crystal	space group	system	functional	remark	result
amorphous In-Zn oxide (In:Zn = 5:1)	-	O atom (bonded to 2 In and 1 Zn; 2.27 Å from the defect) at interstitial H (charge -1; as a hydroxyl; nearest metals Zn at 2.6 Å, In at 2.6 Å, In at 2.7 Å, In at 2.8 Å and In at 2.8 Å)	r²SCAN	not checked against measurements; a learned potential made the glass; it may ionize in a larger cell; metals trap two of the electrons, and in HSE06 such forms are almost never as stable as charge +1; includes a lasting rearrangement of the glass; without the cell's charged background, about 0.2 eV higher per unit of positive charge; with the core hole its sign may differ	O 1s binding energy shift without final-state effects, relative to the O average in the defect-free film -0.11 eV; initial-state chemical shift of the O 1s XPS binding energy from the same atom's defect-free value 0.36 eV
polar orthorhombic (Pca21) ZrO₂ with Lu on 6.25% of the cation sites and compensating vacancies on 1.56% of the O sites	-	(111) film with εxx = εyy = +2% in the film plane, one Zr₃₀Lu₂O₆₃ SQS supercell, all polar units switched together via the tetragonal phase	LDA	not checked against measurements; the tetragonal structure is distorted	ferroelectric switching barrier 19.7 meV per formula unit; energy offset of the reversed-polarization state from the starting state, without dopant migration 7.2 meV per formula unit; spontaneous polarization Ps (half the switched charge along c) 45.9 μC cm⁻²
4H-SiC	-	substitutional Cl on the C site (Cl_C), 4H polytype, charge state +3, C_3v symmetry	PBEsol at r2SCAN's lattice	-	⟨d(Cl–Si)⟩ over 4 Si neighbors of the defect Cl 2.296 Å
V_Mo in the near-interface region of amorphous HfO₂ on a MoS₂ monolayer	-	interface 1, 3.0 Å into the single-layer MoS₂, bonded to 6 S	HSE06+D3(BJ)	one site in one model; a metastable level; the carrier is trapped on other atoms nearby; not converged with the cell's size; this method missed its lab check	-1/-2 transition energy above the valence-band top of single-layer MoS₂ 1.47 eV; (-1/-2) transition level below the conduction band minimum of monolayer MoS₂ 0.65 eV; E(-1/-2) − EV, with EV of amorphous HfO₂ 2.29 eV; E_CBM(a-HfO₂) − ε(-1/-2) 3.27 eV
monoclinic ZrO₂	No. 14	substitutional Ba on the Zr site (Ba_Zr), net magnetization 1 μB (q = -1), 0 μB (q = -2)	r²SCAN	one charge is never the lowest (negative U); the host also self-traps holes; such barriers missed their lab check, and real ones can be far lower	hole capture barrier Eb (classical, CCD, initial charge state q = -2) 0.00 eV; Marcus barrier for valence-band hole capture by the -2 charge state 0.02 eV
(0001) face of beta-Si₃N₄ carrying 6.0 NH₂ sites and 6.0 NH sites per nm²	-	band of the Si-N stretch of NH2 bonded to Si (mixed with the bend of NH bonded to two Si; motion of the slab's own bonds; 2 modes per cell) at the reacting site after the step N-HfCl3* + NH3 → N-HfCl2(NH2)* + HCl (earlier: HfCl4 binds at N-H and loses Cl as HCl), A_cell = 1.5 nm²	r2SCAN+rVV10	the product may have lower forms	mean bond length ⟨r⟩ of the stretching bonds 1.738 Å; Cartesian interatomic force constant along the bond 18.5 eV/Å²; fraction of the band's vibrational character from the assigned motion 34 %
Ti2AlC	P63/mmc	Bi on Al's site	RPBE on r2SCAN geometries	not checked against measurements	solution energy of Bi relative to bulk Bi and bulk Al 0.00 eV
SiCl₂SiCl₃/IrSi(011) (b < a < c setting, Si-terminated) with 10.2 P/nm² preadsorbed	-	lateral cell area: 1.57 nm²	optB88-vdW//rev-vdW-DF2	the same calculation in rev-vdW-DF2 missed its lab check on clean surfaces; the surface itself rearranges; an adsorbed state may be short-lived	energy of formation from HCl(g), SiH₄(g) and H₂(g) -5.01 eV; E_ads − E_ads(clean surface), positive if weaker 0.84 eV
TiN(111) with a full NH adlayer extending the nitrogen sublattice	-	surface N atom (bonded to 3 Ti; accepting an H bond from N; 0.1 Å below the adsorbate-free surface's top heavy atom) beside reacted NH2 (turned into NH3 (with H from the slab, with no bond to the surface)), adsorbate coverage of 1.08 per nm²	r2SCAN ΔSCF on r2SCAN+rVV10 geometries	its lab check passed, but had no case like this; an idealized termination; other products may be lower	EB(N 1s) (EF = 0, calibrated to one experimental line) 395.65 eV; N 1s CLS relative to the substrate component -1.57 eV; initial-state term of ΔEB(N 1s) relative to the substrate line -1.46 eV; ΔBE_final(N 1s) vs. substrate peak -0.11 eV
transformation of SiF(SiH₃)₃ plus NH₂OH into SiF(ONH₂)(SiH₃)₂ plus SiH₄ under aqueous conditions	-	undissociated solutes at 1 mol L⁻¹ in pure water, no explicit solvent molecules	LC-ωPBE-D3(BJ)/SMD//B3LYP-D4	checked against only a few measurements	Gibbs free energy of reaction at 25 °C -76.1 kJ mol⁻¹
amorphous InGaZnO₄ quenched at 3 K/ps	-	Zn atom (bonded to 4 O at 1.87 to 2.06 Å), sample 6, generated by quenching, no defect introduced	r²SCAN	such values missed their lab check; a learned potential made the glass	C_Q(⁶⁷Zn) 20.4 MHz; quadrupolar asymmetry parameter ηQ 0.60
Rh_i in amorphous TeO₂	-	defect charge +2, EF at mid-gap, mean over cells (lowest-energy site in each)	DD-PBE0 on r2SCAN geometries	not checked against measurements; a learned potential made the glass	solution energy relative to an isolated Rh atom -3.45 eV
Ge(110), with one H on each top Ge atom, after adsorbing 1.5 H per nm²	-	removal of one surface atom as GeH2(g), 1.36 nm² cell	RPBE//r2SCAN+rVV10	not checked against measurements; a rebuilt layer, which a real surface needn't reach; an upper bound	lowest removal energy found among the sites, with any ligands supplied by the surface 2.90 eV
amorphous In-Ga oxide (In:Ga = 2:1)	-	In atom (bonded to 6 O; 2.75 Å from the defect) at interstitial H (charge +1; as a hydroxyl; nearest metals In at 2.6 Å, In at 2.6 Å, In at 2.8 Å, Ga at 2.8 Å and Ga at 3.0 Å)	LAK on r2SCAN geometries	such values missed their lab check, which had only other elements; a learned potential made the glass	C_Q (e²qQ/h) of ¹¹⁵In 180 MHz
monoclinic HfO₂	No. 14	interstitial Mg (Mgᵢ), direction-averaged, defect charge +2, carrier-phonon scattering not included	HSE06 (partly with r2SCAN force constants) + T-matrix and Boltzmann transport	the same calculation in r2SCAN missed its lab check on dopants that give free carriers; the defect's scattering is probably a little low; the host's anharmonic force constants fit less well than usual	lattice thermal conductivity at 300 K for a defect concentration of 1 × 10¹⁷ cm⁻³ 13.1 W/mK; lattice thermal conductivity (LTC) with 1 × 10^18 defects/cm^3 at T = 300 K 13.0 W/mK; lattice thermal conductivity at 300 K for a defect concentration of 1 × 10¹⁹ cm⁻³ 12.7 W/mK; phononic thermal conductivity at 300 K with 1 × 10²⁰ defects per cubic centimeter 10.7 W/mK; κ_lat(300 K) at a defect concentration of 1×10²¹ cm⁻³ 6.06 W/mK
gaseous TeH(SH)	-	name: hydrido(sulfanyl)tellurium	G0W0@ωB97X-D3(BJ)//ωB97X-D3(BJ)	not checked against measurements	ionisation energy of occupied level 2, counted from the highest, degenerate levels grouped 9.9 eV; ionisation energy of occupied level 3, counted from the highest, degenerate levels grouped 11.5 eV; ionisation energy of occupied level 4, counted from the highest, degenerate levels grouped 13.0 eV; ionisation energy of occupied level 5, counted from the highest, degenerate levels grouped 14.4 eV; ionisation energy of occupied level 6, counted from the highest, degenerate levels grouped 19.6 eV; ionisation energy of occupied level 7, counted from the highest, degenerate levels grouped 23.2 eV
amorphous indium zinc oxide with an atomic In:Zn ratio of 1:1	-	O atom (bonded to 3 In and 1 Zn; 3.62 Å from the defect) at an O vacancy (charge 0; the missing O was bonded to 1 In and 3 Zn; nearest metals In at 1.9 Å, Zn at 2.0 Å, Zn at 2.3 Å, Zn at 2.4 Å and In at 2.9 Å)	LAK on r2SCAN geometries	such values missed their lab check; a learned potential made the glass; it may ionize in a larger cell	¹⁷O quadrupole coupling C_Q (eQV_zz/h) 2.46 MHz
a 3-atom Nb cluster on bare θ-TaN(0001), ending in Ta	-	lowest flat-lying form	PBEsol	-	shortest Nb-Nb bond length in the cluster 2.52 Å; closest contact with a surface Ta atom 2.67 Å; Q_Bader of the cluster -0.08 e; total Hirshfeld spin moment of the cluster 0.0 Bohr magnetons; adhesion energy relative to the free cluster frozen in its supported geometry (positive = bound) 13.53 eV
ferroelectric LiTaO3	R3c	Ba on Ta's site, with the pure elements as reservoirs	HSE06	a hybrid suits this metal reservoir poorly; not checked against measurements	defect formation enthalpy with the Fermi energy at midgap 7.57 eV; most stable charge state with the Fermi level at midgap -3 e; E_form at the VBM (q = +3) 4.63 eV; E_form at the VBM (q = +1) 7.84 eV; E_form at the VBM (q = -1) 11.21 eV; E_form at the VBM (q = -3) 15.71 eV
a-InGaZnO (In:Ga:Zn = 2:3:1)	-	In atom (bonded to 5 O; 3.98 Å from the defect) at an O vacancy (charge 0; the missing O was bonded to 3 In and 1 Ga; nearest metals In at 1.7 Å, In at 2.3 Å, Ga at 2.5 Å, Ga at 2.8 Å and In at 2.8 Å)	r²SCAN	not checked against measurements; a learned potential made the glass; with the core hole its sign may differ	In 1s binding energy shift without final-state effects, relative to the In average in the defect-free film 0.14 eV; initial-state chemical shift of the In 1s XPS binding energy from the same atom's defect-free value -0.10 eV
Si(OH)₃-SiH₂F + CH3CO3H reaction (aqueous Si-Si oxidation, cluster model of Si)	-	multistep oxidation in 1 M etchant with 3 extra explicit solvent waters	ωB97M-V/SMD//B3LYP-D4	this method missed its lab check; in ωB97M-V/SMD it lies below a neighboring minimum, so is no barrier from that side	Gibbs energy of activation for TS1 measured from the separated reactants (Si-O formation and H transfer, 25 °C) 26.6 kJ mol⁻¹
bare (100) face of MgO	-	C atom (bonded to H, O and 2 C) of intact adsorbed AlMe2(OiPr), adsorbate coverage of 0.71 per nm²	HSE06 ΔSCF on r2SCAN+rVV10 geometries	its lab check passed, but had no case like this	binding energy Eb of the carbon 1s level with respect to the vacuum level of the surface without adsorbates (calibrated to one measured line) 290.98 eV
a single Pd adatom at a B step (with a triangular microfacet) of Au(111)	-	-	r2SCAN+rVV10	this method missed its lab check on barriers	upper-terrace diffusion barrier (hopping) 0.078 eV; Ed for hopping along the lower side of the step edge 0.448 eV; step-edge crossing barrier for a downward hop, referenced to the adatom at the upper edge 0.640 eV; step-edge (Ehrlich–Schwoebel) barrier for interlayer hopping, descent saddle minus terrace saddle 0.448 eV; push-out barrier for step descent, from the upper edge 0.251 eV; Schwoebel barrier for exchange at the step edge (descent saddle less terrace saddle) 0.059 eV
Al8SbAs7	F-43m	Ta on Al's site, an ordered alloy, on the 16e site with 4 As neighbours at a mean 2.48 Å	HSE06	-	nearest-neighbour distance dNN of Ta (neighbour: As), charge +2 2.49 Å; Ta dopant offset from the lattice site at q = +2 0.05 Å; nearest-neighbour distance dNN of Ta (neighbour: As), charge +1 2.53 Å; Ta dopant offset from the lattice site at q = +1 0.03 Å; nearest-neighbour distance dNN of Ta (neighbour: As), charge 0 2.55 Å; Ta dopant offset from the lattice site at q = 0 0.01 Å
interstitial H at the coincidence interface of tetragonal MoSi2(110) with O-terminated α-quartz SiO2(0001)	-	areal solute density 1/1.59 nm⁻², commensurate 9:7 surface cells, θ = 19°, ε(SiO₂) = 4.4%, 4%	RPBE	not checked against measurements; an idealized interface, with no sites tried inside the SiO2; the partner has distorted	E_seg,min (bulk interstitial reference in MoSi₂, negative = bound) -1.68 eV
a-InGaZnO (In:Ga:Zn = 1:1:2)	-	O atom (bonded to 1 Ga and 3 Zn at 1.88 to 2.08 Å), sample 8, generated by quenching, no defect introduced	HSE06 on r2SCAN geometries	such values missed their lab check; a learned potential made the glass	¹⁷O quadrupole coupling C_Q (eQV_zz/h) -4.41 MHz
5-atom Mo cluster on the bare IrO₂(110) surface	-	adsorption only, no surface reaction	r2SCAN+rVV10	this method missed its lab check; rests on an intact structure that is metastable against reacting with the surface; the thin slab distorts	ΔE(upright or heaped − flat-lying) -0.01 eV
added carbon atom in amorphous Ti₄₇N₃₃O₂₀	-	one simulation cell, top saddle of the lowest-energy percolating diffusion path, with N at 1.38 Å and Ti at 1.97, 1.98, 2.02 Å, ZPE neglected	r²SCAN	not checked against measurements; a most stable site has a host atom moved to another place, and a lower one may have been missed; an unconverged hop may be higher; for H in metallic glasses such barriers are mostly above the measured ones; a learned potential made the glass	activation barrier for diffusion 4.50 eV
ZnO	-	complex formed by substitutional S on the O site and the Zn vacancy (S_O–V_Zn), ground-state structure at each charge state q	HSE06	not checked against measurements	variation in defect formation energy with Fermi level at the top of the valence band, charge state +1, isotropic volume change of -1.5% 116 meV; variation in defect formation energy with Fermi level at the top of the valence band, charge state +1, isotropic volume change of +1.5% -143 meV; strain-induced shift in formation energy under -2% in-plane biaxial strain on (001), q = +1, EF = E_VBM 171 meV; strain-induced shift in formation energy under +2% in-plane biaxial strain on (001), q = +1, EF = E_VBM -282 meV; change in defect formation energy at -1% strain under uniaxial stress along [100] for charge state +1, most favorable orientation, Fermi level at the VBM 14 meV; change in defect formation energy at +1% strain under uniaxial stress along [100] for charge state +1, most favorable orientation, Fermi level at the VBM -43 meV
CH₃CH₂I* dissociation to C₂H₅* + I* on PF₃/Ir(111) with 2.9 PF₃ species/nm²	-	lateral cell area: 1.03 nm²	r2SCAN+rVV10//rev-vdW-DF2	not checked against measurements	ΔE_rxn (species adsorbed separately) -1.39 eV
ZrSiO4	I41/amd	vacancy of O next to a vacancy of Si, charge -3, spin 1/2, about Cs symmetry, nucleus: O with 1 Si at 1.62 Å and 2 Zr at 2.15 to 2.25 Å, 2.15 Å from the atom with the most spin	r2SCAN on HSE06 geometries	-	¹⁷O quadrupolar coupling constant CQ -2.56 MHz; atomic spin population (Voronoi partitioning) 0.018 electrons
one N2 molecule on free-standing monolayer 1H-MoS2 with a vacancy of one Mo and three of its S neighbours (cut from the upper face)	-	-	rev-vdW-DF2 on r2SCAN+rVV10 geometries	r2SCAN+rVV10 missed its lab check on the few such cases measured; the defect has reconstructed, with an atom moved to another site; one such state, which may not be the lowest	chemisorbed-state energy referenced to the gas phase 0.012 eV